compound & case & functional & remark & result \\
\hline
OH-terminated amorphous SiO2 (4.1 OH nm⁻²) & etch step (*O)SiCl3 + HCl(g) → *OH + SiCl4(g) (HCl breaking the last Si-O back bond; once the site has reacted with 2 HCl), 1.45 nm² slab cell, reaction at the Si with starting bonds of 1.61 Å to O and 2.01, 2.03 and 2.04 Å to Cl, of which the 1.61 Å one is cleaved & HSE06-D3(BJ)//r²SCAN+rVV10 & not checked against measurements; one patch of a glass that a learned potential made; one site of one small amorphous model; the surface is metastable, as it has a lower form & initial-state adsorption energy E_ad (negative for binding) -0.31 eV; reaction energy from separated reactants to separated products 0.29 eV \\
slab of Si(110) whose top-layer atoms are each capped with one H & etch step H2O2(g) → H2O (near the surface, with no covalent bond to it) + O (on the site's own Si and its neighbour H), with the surface's Si-H parted (the first reaction of H2O2 near the Si-Si back bond of (*Si)(*SiH)2SiH), cell area 1.25 nm² & rev-vdW-DF2//r²SCAN+rVV10 & not checked against measurements & initial-state adsorption energy E_ad (negative for binding) -0.20 eV; product energy relative to the separated reactants -4.24 eV \\
β-Si3N4(0001) with 6.0 × 10¹⁴ NH2/cm² and 6.0 × 10¹⁴ NH/cm² & etch step (*N)2ZrF2 + HF(g) → (*N)ZrF3 + *NH (HF breaking the Zr-N back bond; once the site has reacted with 1 HF; Zr in place of the reacting Si atom; the site also has a dative bond to *NH; the site also has a dative bond to *NH2), cell area 1.50 nm² & RPBE//r²SCAN+rVV10 & not checked against measurements & initial-state adsorption energy E_ad (negative for binding) -0.45 eV; product energy relative to the separated reactants -1.24 eV \\
clean Al(111) & reaction Si2H6 → SiH3* + SiH3* (dissociative adsorption), 1.10 nm² supercell & RPBE//r²SCAN+rVV10 & not checked against measurements & pre-reaction adsorption energy, negative when bound 0.14 eV; reaction energy at the most stable site found, from separated reactants to product 0.24 eV \\
H-covered InN(000-1) surface & reaction CH3(g) + H* → CH4(g) (abstraction by a radical) at a surface N atom, θ(H) = 3/4, in-plane cell area 1.30 nm² & rev-vdW-DF2//r²SCAN+rVV10 & not checked against measurements & pre-reaction adsorption energy, negative when bound -0.21 eV; reaction energy from separated reactants to separated products -0.11 eV; ΔE_rxn from the separated reactants to the adsorbed products, prior to desorption -0.26 eV; desorption energy of the volatile product 0.16 eV \\
uncovered GaSb (110) crystal face & etch step *Ga + *SbH2 + HCl(g) → *Ga-Cl + SbH3(g) (HCl turning SbH2 into SbH3; once the site has reacted with 2 HCl), cell area 1.58 nm² & r²SCAN+rVV10 & not checked against measurements & initial-state adsorption energy E_ad (negative for binding) -0.43 eV; reaction energy from separated reactants to separated products 0.88 eV; overall reaction energy at the best site identified (reactants and products both separated) -0.18 eV; ΔE (separated reactants → adsorbed products) 0.08 eV \\
Ge(111), with one H on each top Ge atom & etch step (*Ge)GeBr3 + Br2(g) → *GeBr + GeBr4(g) (Br2 breaking the last Ge-Ge back bond; once the site has reacted with 2 HBr), 1.25 nm² cell & HSE06-D3(BJ)//r²SCAN+rVV10 & not checked against measurements & binding energy of the reactant on the surface before reaction (negative if bound) -0.52 eV; reaction energy from the separated reactants to the separated products -1.58 eV \\
β-ZrF4(100) with one added ZrF4 unit & ligand transfer F* + TiCl4 → Cl* + TiFCl3, which hands Cl to the added Zr atom (originally bonded to 6 F; already with 1 Cl in place of as many F), 1.54 nm² cell & HSE06-D3(BJ)//r²SCAN+rVV10 & not checked against measurements & binding energy of the reactant on the surface before reaction (negative if bound) -1.01 eV; reaction energy from the separated reactants to the separated products 0.06 eV; ΔE_rxn (separated reactants → adsorbed products, before desorption) -0.95 eV; energy to desorb the gaseous product 1.00 eV \\